DFT results

## C6H20I4N2O2Pb (P21/c)
r²SCAN shifted to the HSE06 gap + SOC results
n(589 nm) for E ⊥ bc: 2.23
index of refraction for c-polarized light (589 nm): 2.48
n_b(589 nm): 2.49

## CsHSn (P21/m)
r²SCAN+rVV10 shifted to the HSE06 gap results
index of refraction at 11° to the a-axis for a wavelength of 589 nm: 2.45
refractive index at 589 nm at 32° to the c axis: 2.90
n_b(589 nm): 3.90

## HfSe4Sr2 (Pbam)
r²SCAN+rVV10 shifted to the HSE06 gap results
a-axis refractive index at 589 nm: 2.67
n_b(589 nm): 2.70
index of refraction for c-polarized light (589 nm): 2.99

## Ca3EuN2I2 (Pm)
r²SCAN shifted to the HSE06 gap results
index of refraction at 15° to the a-axis for a wavelength of 589 nm: 2.49
refractive index at 589 nm at 31° to the c axis: 2.57
n_b(589 nm): 2.65

## ordered InSe0.75S0.25 (P63mc)
r²SCAN+rVV10 shifted to the HSE06 gap results
RI at 589 nm (polarization ⊥ c): 2.90
index of refraction for c-polarized light (589 nm): 3.01

## ordered MgTe0.25Se0.75 (R3m)
r²SCAN+rVV10 shifted to the HSE06 gap results
RI at 589 nm (polarization ⊥ c): 2.25
index of refraction for c-polarized light (589 nm): 2.26

## FeNbO8Sr4 (Cmmm)
r²SCAN+U shifted to the HSE06 gap results
a-axis refractive index at 589 nm: 2.07
n_b(589 nm): 2.10
index of refraction for c-polarized light (589 nm): 2.07

## GeLi2S4Zn (Pc)
r²SCAN shifted to the HSE06 gap results
n(589 nm, E ⊥ ab): 2.21
n_b(589 nm): 2.24
a-axis refractive index at 589 nm: 2.24

## ordered Mg0.8Hg0.2S (R3m)
r²SCAN shifted to the HSE06 gap results
RI at 589 nm (polarization ⊥ c): 2.29
index of refraction for c-polarized light (589 nm): 2.20

## C26H26F2O2Ti (C2)
r²SCAN+rVV10 shifted to the HSE06 gap results
index of refraction at 44° to the a-axis for a wavelength of 589 nm: 1.74
n_b(589 nm): 1.78
refractive index at 589 nm at 45° to the c axis: 1.90

## C13H10BF2N3 (Cc)
r²SCAN+rVV10 shifted to the HSE06 gap results
refractive index at 589 nm at 24° to the c axis: 1.67
n_b(589 nm): 2.83
index of refraction at 45° to the a-axis for a wavelength of 589 nm: 3.02

## AgO4PtRh (Imma)
r²SCAN shifted to the HSE06 gap results
a-axis refractive index at 589 nm: 2.97
n_b(589 nm): 3.10
index of refraction for c-polarized light (589 nm): 3.03